DFT results

Q: What does HSE06 give for NdTe (Fm-3m)?
A: The largest local spin magnetic moment μ_spin is 3.019 Bohr magnetons.
Measurements on it find an ordered moment of 1.1 μB (cubic, for Nd, 4.2 K).

Task: estimate the PBEsol result for GaAl2P3 (I-4m2).
Answer: hole eff. mass (directional harmonic avg.) 0.296 m_0, G_H 47.93 GPa, VRH Young's modulus 121.3 GPa, elastic tensor component C11 159.9 GPa and elastic tensor component C12 34.77 GPa

Q: What does PBE give for Pb2HfTaO6 (P4/mmm) ((001)-plane biaxial strain: -1%)?
A: The electronic DOS in a window of about ±0.2 eV centered on the Fermi energy is 0.325 states/eV per atom.

Task: estimate the PBE result for CeB2C2 (P4/mbm).
Answer: magnetic moment 0.14 μB per atom

Task: estimate the LAK result for W2Al2BC (Amm2) (remark: doubtful: it includes the strain energy of another functional's geometry).
Answer: formation energy from the elements 0.27 eV/atom

Q: What does PBEsol give for hexagonal LaCl3 (-2.4% (0001) biaxial strain, out-of-plane dimension fixed)?
A: The low-frequency dielectric constant is 8.7.
Experiment gives unstrained LaCl3 (hexagonal, P63/m) a static permittivity of 8.45 (single crystal, in the basal plane, 293 K, IR reststrahlen reflection fit).

Q: What does PET-OMat-S (machine-learned potential) give for Ga2AlN3 (Imm2)?
A: The lowest zone-center optical phonon frequency (negative if imaginary) is 173.5 cm⁻¹.

Q: What does PBEsol give for Cd3Ga2O6 (R3m) (+3% uniaxial strain along [11-20])?
A: The E_strained − E_unstrained is 0.833 meV atom⁻¹ and the uniaxial tensile stress (negative in compression) is 0.790 GPa.

Task: estimate the r²SCAN result for a sheet of GaTe.
Answer: E_vac − E_CBM 3.70 eV

Q: What does SCAN give for Zr2CIn MAX phase?
A: The electronic DOS in a window of about ±0.2 eV centered on the Fermi energy is 0.264 states/eV per atom.

Task: estimate the revPBE result for TiSiO4 (Cmmm).
Answer: average electron effective mass 0.81 m_0

Q: What does PBEsol give for La2MnScO6 (P4/mmm) (at 3 GPa)?
A: The V/N is 12.0 Å3/atom.